the gas-phase reaction Hf(CH3O)3Cp + Si(OH)2(OSiH3)2 → Hf(OSi(OH)(OSiH3)2)(CH3O)2Cp + CH3OH (second reactant: a molecular model of a geminal silanol; surface modeled: silica) was studied in ωB97M-V//ωB97X-D3(BJ) (remark: not checked against measurements; the saddle lies below the separated products), where its Δ‡H at 298 K (singlet PES, referenced to separated reactants) equals -55.1 kJ mol⁻¹.

Within ωB97M-V//ωB97X-D3(BJ), the abstraction reaction BCl3 + SiCl3 → BCl2 + SiCl4 in the gas phase (remark: this method missed its lab check on activation energies) is found to have a doublet TS enthalpy relative to isolated reactants (T = 298 K) of 61.1 kJ mol⁻¹.

the gas-phase reaction Ti(NEt2)4 + H2 → TiH(NEt2)3 + HNEt2 was studied in ωB97M(2)//PBE0-D3(BJ) (remark: not checked against measurements), where its one-step barrier height in enthalpy at 298 K with respect to the free reactants equals 114.0 kJ mol⁻¹.

Within CCSD(T)//PBE0-D3(BJ), the gas-phase reaction SbH2(NEtMe) → SbH + HNEtMe (remark: not checked against measurements; the products need a change of spin) is found to have a one-step activation enthalpy at 298 K of 159.3 kJ mol⁻¹.

the gas-phase abstraction Cu(iPr-amd) + CH3 → Cu(CH3CH(CH3)NC(CH3)NC(CH3)CH3) + CH4 (iPr-amd: N,N'-diisopropylacetamidinate) was studied in ωB97M-V//ωB97X-D3(BJ) (remark: this method missed its lab check on activation energies), where its doublet TS enthalpy relative to isolated reactants (T = 298 K) equals -29.7 kJ mol⁻¹.

the gas-phase oxidative addition Ir(Me-amd)(CO) + NH3 → IrH(Me-amd)(NH2)(CO) (Me-amd: N,N'-dimethylacetamidinate) was studied in PW6B95-D3(BJ)//ωB97X-D3(BJ) (remark: the same calculation in ωB97M-V missed its lab check on activation energies), where its Δ‡H at 298 K (singlet PES, referenced to separated reactants) equals -45.4 kJ mol⁻¹.

the abstraction reaction SiH2Cl2 + NH2 → SiHCl2 + NH3 in the gas phase was studied in CCSD(T)//ωB97X-D3(BJ) (remark: the same calculation in ωB97M-V missed its lab check on activation energies), where its doublet TS enthalpy relative to isolated reactants (T = 298 K) equals 20.2 kJ mol⁻¹.

the ligand redistribution SiH2I2(g) + Al(C2H5)3(g) → SiHI2CH2CH3(g) + AlH(C2H5)2(g) was studied in PBE0-D3(BJ)//ωB97X-D3(BJ) (remark: not checked against measurements), where its Δ‡H at 298 K (singlet PES, referenced to separated reactants) equals 34.9 kJ mol⁻¹.

the gas-phase reaction Cd(NEt2)2 → CdH(NEt2) + EtN=CHMe was studied in PBE0-D3(BJ) (remark: not checked against measurements), where its one-step activation enthalpy at 298 K equals 171.1 kJ mol⁻¹ and its one-step activation entropy at 298 K and 1 bar equals -8 J/(mol K).

Within r2SCAN-D4//PBE0-D3(BJ), the gas-phase reaction B(OtBu)3 + H2S → B(OtBu)2(SH) + tBuOH (remark: not checked against measurements; the barrier from the reactants' complex may be much higher) is found to have a one-step barrier height in enthalpy at 298 K with respect to the free reactants of 103.7 kJ mol⁻¹.

Within ωB97M(2)//PBE0-D3(BJ), the gas-phase reaction Ge2H6 + H2O → GeH3(OH) + GeH4 (remark: not checked against measurements; the barrier from the reactants' complex may be much higher) is found to have a one-step barrier height in enthalpy at 298 K with respect to the free reactants of 196.8 kJ mol⁻¹.

the protolytic elimination of CH4 from Al(CH3)3 + H2O2 to form Al(CH3)2(OOH) in the gas phase was studied in PBE0-D3(BJ)//ωB97X-D3(BJ) (remark: the same calculation in ωB97M-V missed its lab check on activation energies), where its Δ‡H at 298 K (singlet PES, referenced to separated reactants) equals -17.1 kJ mol⁻¹.

Within CCSD(T)//PBE0-D3(BJ), the gas-phase reaction Ru(EtCp)Et(CO)2 + NH3 → RuEt(NH2)(CO)2 + EtCpH (remark: not checked against measurements; the saddle lies below the separated products; the barrier from the reactants' complex may be much higher) is found to have a one-step barrier height in enthalpy at 298 K with respect to the free reactants of 159.4 kJ mol⁻¹.

the gas-phase oxidative addition Ru(CO)4 + SiH2Cl2 → Ru(SiH2Cl)Cl(CO)4 was studied in ωB97M-V//ωB97X-D3(BJ) (remark: this method missed its lab check on activation energies), where its Δ‡H at 298 K (singlet PES, referenced to separated reactants) equals -10.9 kJ mol⁻¹.

the gas-phase ligand exchange Pt(MeCp)(CH3)3 + SiH2I2 → Pt(MeCp)(CH3)2I + SiH2ICH3 was studied in PBE0-D3(BJ)//ωB97X-D3(BJ) (remark: not checked against measurements; part of the path wasn't followed, so the barrier may be higher), where its Δ‡H at 298 K (singlet PES, referenced to separated reactants) equals 117.4 kJ mol⁻¹.

the gas-phase reaction Al(N(CH3)2)2(EtCp) → Al(cyclo[C(CHCH3)CHCHCHCH])(N(CH3)2) + HN(CH3)2 was studied in rev-vdW-DF2//PBE0-D3(BJ) (remark: the same calculation in ωB97M-V missed its lab check on main-group barriers; the saddle lies below the separated products), where its ΔH‡(298 K), single step equals 122.9 kJ mol⁻¹.